Simulation summary

With r2SCAN, we obtain for Li₃PdH₂ [P3̄m1, #164] a room-temperature resistivity of 6 μΩ-cm. Calculations on MgPt₃Ga₃ [R3m, #160] with r2SCAN yield a room-temperature resistivity of 17 μΩ-cm. Calculations on YAgSn [P63mc] with r2SCAN yield a room-temperature resistivity of 32 μΩ-cm. With r2SCAN, we obtain for TiSn₂ [Fddd, #70] a room-temperature resistivity of 19 μΩ-cm. Calculations on BaMg₂Sn₂ [P4/nmm, #129] with r2SCAN yield a room-temperature resistivity of 54 μΩ-cm. With r2SCAN, we obtain for Ta₄CoAs [P4/mcc, #124] a room-temperature resistivity of 90 μΩ-cm. Calculations on TaMoBeB [Amm2, #38] with r2SCAN yield a room-temperature resistivity of 19 μΩ-cm. Calculations on MgPd₂ [Pnma, #62] with r2SCAN yield a room-temperature resistivity of 5 μΩ-cm. Calculations on ZnAl₄ [R3̄m, #166] with r2SCAN yield a room-temperature resistivity of 3 μΩ-cm. Calculations on Nd₃Cu₄Sn₂Ge₂ [Immm, #71] with r2SCAN yield a room-temperature resistivity of 23 μΩ-cm. Calculations on Sc₄AsTe₃ [Cmmm, #65] with r2SCAN yield a room-temperature resistivity of 45 μΩ-cm. With r2SCAN, we obtain for ZrGa₂ [Cmmm, #65] a room-temperature resistivity of 21 μΩ-cm. With r2SCAN, we obtain for Ca2Zn5Ge [P21/m] a room-temperature resistivity of 37 μΩ-cm. Calculations on Sc₆OsBi₂ [P6̄2m, #189] with r2SCAN yield a room-temperature resistivity of 272 μΩ-cm. With r2SCAN, we obtain for SbAs₂Se₆ [C2/c, #15] a room-temperature resistivity of 247 μΩ-cm. Calculations on YZr₄N₄ [I4/m, #87] with PBEsol yield a room-temperature resistivity of 27 μΩ-cm. Calculations on ordered W₀.₆₂₅Mo₀.₃₇₅ [P4/mmm, #123] with r2SCAN yield a room-temperature resistivity of 6 μΩ-cm. Calculations on Li₂PdH₂ [I4/mmm, #139] with r2SCAN yield a room-temperature resistivity of 11 μΩ-cm. With r2SCAN, we obtain for HgSb2 [P-3m1] a room-temperature resistivity of 35 μΩ-cm. With r2SCAN, we obtain for Au₃In₂Ga [Cmcm, #63] a room-temperature resistivity of 16 μΩ-cm. Calculations on Zr₂CO [C2/c, #15] with r2SCAN yield a room-temperature resistivity of 24 μΩ-cm. With PBEsol, we obtain for KBi2 [Fd-3m] a room-temperature resistivity of 27 μΩ-cm. Calculations on ScNi₈P₂ [C2/m, #12] with r2SCAN yield a room-temperature resistivity of 21 μΩ-cm. With r2SCAN, we obtain for LaY3Se4 [P63/mmc] a room-temperature resistivity of 70 μΩ-cm.